{"formula": "(2×2)-O_fcc/Ir(111) at θ_O = 0.25", "case": "surface Ir atom (bonded to 9 Ir, and to Cl of the adsorbate; 1.2 Å below the adsorbate-free surface's top heavy atom) beside intact adsorbed AlCl3, surface coverage 0.98 nm⁻²", "xc": "RPBE ΔSCF on r²SCAN+rVV10 geometries", "remark": "its lab check passed, but had no case like this", "core-level Ir 4f7/2 binding energy (from the Fermi level, calibrated to one measured line) [eV]": 60.44, "core-level Ir 4f7/2 binding-energy shift (relative to the substrate's own line) [eV]": -0.37}